{"compound": "MnCoGe", "space_group": "P6₃/mmc", "system": "+2% biaxial strain in the (0001) plane, other dimensions held", "method": "LDA", "net moment [μB/atom]": 1.07, "lab value": "unstrained MnCoGe (Ni2In type, P63/mmc): saturation moment per atom = 0.92 μB (approximate)"}
{"compound": "PtH4", "space_group": "I41md", "system": "+2% biaxial strain in the (001) plane, other dimensions held", "method": "PET-OMAD-S (machine-learned potential)", "lowest optical phonon at the zone centre (negative if imaginary) [cm⁻¹]": -86.31}
{"compound": "ordered Zr₀.₅Ti₀.₅S₂", "space_group": "P-4m2", "system": "at 4 GPa", "method": "RPBE", "calculated smallest direct gap [eV]": 0.383}
{"compound": "ordered In₀.₁₂₅Ga₀.₇₅Al₀.₁₂₅N", "space_group": "P-42m", "method": "PET-MAD-S 1.6 (machine-learned potential)", "volume [Å³/atom]": 11.7}